According to r2SCAN+D3(BJ)-ATM, Mg substituting for Li in LiB6C [Amm2] (1 in 8) (remark: doubtful) has a net spin magnetization integrated over the cell of 0.235 Bohr magnetons and a largest single-site spin moment (m_max) of 0.021 Bohr magnetons.
According to DFT-HSE06, ordered HgS0.25Se0.75 [Amm2] has an enthalpy of formation of -0.28 eV atom⁻¹.
At the DFT-PBEsol level, a neutral Be-on-Zn antisite (site 3 of 6) in BePbZn6S8 [Cm] (32-atom cell, from the pure elements) shows a formation energy E_f of -0.33 eV.
According to SevenNet-l3i5 (machine-learned potential), neutral antisite vanadium on the Co sublattice in half-Heusler VCoGe (24-atom supercell, referenced to the pure elements) has a formation energy E_f of 1.59 eV.
According to DFT-r2SCAN, a Cd substitutional on Pd in PdCu6Zn [P-6m2] (1-in-6 replacement) has a density of states within about 0.4 eV of the Fermi energy of 0.310 states/eV per atom.
At the DFT-PBEsol level, an Au substitutional on Co (site 3 of 3) in IrCo6Pt [Pmmm] (1-in-24 replacement) shows a density of states within about 0.4 eV of the Fermi energy of 1.242 states/eV per atom, a spin polarisation near the Fermi level of -37.87 %, a net spin magnetization integrated over the cell of 40.31 Bohr magnetons and a largest single-site spin moment (m_max) of 1.803 Bohr magnetons.
According to optPBE-vdW, a neutral Au-on-Bi antisite in K5AuBi2 [R-3m] (32-atom cell) (remark: doubtful: the moment doesn't fit the electron count, so bands are partly filled on this k-mesh) has a net spin magnetization integrated over the cell of 1.633 Bohr magnetons and a largest single-site spin moment (m_max) of 0.101 Bohr magnetons.
At the DFT-r2SCAN level, a (101)-oriented Ti3Bi surface [I4/mcm] (11.8 Å slab) shows a surface energy γ of 1.38 J m-2.
According to mBEEF, a Zn substitutional on W in WAl5 [P6_322] (1-in-8 replacement) has a density of states within about 0.4 eV of the Fermi energy of 0.251 states/eV per atom.
According to DFT-HSE06, a neutral Co-on-Al antisite (site 1 of 3) in TiCo6Al5 [Cmmm] (36-atom cell) has a density of states within about 0.4 eV of the Fermi energy of 0.304 states/eV per atom, a spin polarisation near the Fermi level of -2.23 %, a net spin magnetization integrated over the cell of 13.78 Bohr magnetons and a largest single-site spin moment (m_max) of 2.291 Bohr magnetons.
At the WC level, CrCo2 [Cmcm] shows a density of states within about 0.2 eV of the Fermi energy of 1.121 states/eV per atom.
According to DFT-HSE06, a neutral H monovacancy (site 2 of 4) in H4MnPO5F [P-1] (24-atom supercell, referenced to the pure elements) (remark: doubtful: it includes the strain energy of another functional's geometry) has a formation energy E_f of 1.67 eV.
At the r2SCAN+D3(BJ) level, a Sn substitutional on Ga in InGaSe3 [C2/m] (1-in-6 replacement) shows a unit-cell edge length a of 13.18 Å, a lattice parameter b of 3.870 Å, a unit cell dimension c of 10.54 Å, an average distance from the dopant site to its 4 nearest neighbors of 2.591 Å and a volume change per atom of 0.856 %.
According to DFT-PBEsol, neutral antisite Ir on the Al sublattice (site 2 of 2) in ordered IrGa0.2Al0.8 [P4/mmm] (40-atom supercell, referenced to the pure elements) has a formation energy E_f of 3.74 eV.
At the DFT-r2SCAN level, a Mn substitutional on Ti (site 2 of 3) in Ti4Pt3 [R-3] (1-in-16 replacement) (remark: doubtful: the cells may be in different spin or electronic states, so their differences needn't come from the stated change) shows a density of states within about 0.4 eV of the Fermi energy of 0.781 states/eV per atom.
At the PET-OMat-S+D3(BJ) (machine-learned potential) level, a neutral N monovacancy (next to 2 Ga and 2 In) in ordered In0.2Ga0.8N [Imm2] (30-atom supercell, referenced to the pure elements) shows a formation energy E_f of 1.65 eV.
At the DFT-r2SCAN level, a Ni substitutional on Co in L21 NbCo2Al (1-in-16 replacement) shows a density of states within about 0.4 eV of the Fermi energy of 0.210 states/eV per atom, a spin polarisation near the Fermi level of 81.84 %, a net spin magnetization integrated over the cell of 17 Bohr magnetons and a largest single-site spin moment (m_max) of 1.292 Bohr magnetons.
According to DFT-HSE06, ordered Cd0.75Zn0.25S [R3m] has a unit-cell edge length a of 4.074 Å, a unit cell dimension c of 40.19 Å, a ρ of 4.578 g/cm^3, an avg. NN distance r_NN of 2.470 Å and a shortest interatomic distance d_min of 2.341 Å.
At the DFT-PBEsol level, In7PdSb8 [P-4m2] (widely separated impurity pair) shows a calculated energy of the lowest unoccupied state relative to the highest occupied state of 0.000 eV.
According to r2SCAN+SOC, Pd4As [P-42_1c] has a density of states within about 0.2 eV of the Fermi energy of 0.544 states/eV per atom.
According to HISS, a (100)-oriented film of Co2PtSi2 (around 13 Å in thickness, indices relative to the ordered structure's axes, outermost Co exchanged for Ir) has a work function Φ of 4.81 eV.
According to DFT-r2SCAN, Zn3SnSi2O9 [C2] has an electron effective mass of 0.44 mₑ.
According to r2SCAN+rVV10, Ca2Ni3CuGa4 [P-4m2] has a density of states within about 0.4 eV of the Fermi energy of 0.530 states/eV per atom.
According to DFT-r2SCAN, a neutral Pd-on-Rh antisite (next to 4 Pd, 6 Rh and 2 Ru) in RuRh5Pd2 [I4/mmm] (32-atom cell, from the pure elements) has a formation energy E_f of 0.09 eV.